First-principles data

* 4H-SiC (space group P63mc, #186), Ir(Si), Wyckoff 2b site, 4-fold coordinated by C, mean neighbour distance 1.89 Å: DD-RSH-CAM shortest Ir–C separation, defect charge +1 1.96 Å, magnitude of the Ir displacement from its lattice site for defect charge +1 0.02 Å, shortest Ir–C separation, defect charge 0 1.99 Å, magnitude of the Ir displacement from its lattice site for defect charge 0 0.03 Å, shortest Ir–C separation, defect charge -1 2.00 Å, magnitude of the Ir displacement from its lattice site for defect charge -1 0.02 Å